Computed values

Within r2SCAN on PBEsol geometries, boron atoms inserted at random interstitial positions in Al₃Sc (Pm3̄m) (concentration of 12.0 per 100 host sites) is found to have an approximate Sc share of the projected DOS at the Fermi level of 56 %, an approximate Al share of the projected DOS at the Fermi level of 32 % and an approximate B share of the projected DOS at the Fermi level of 12 %.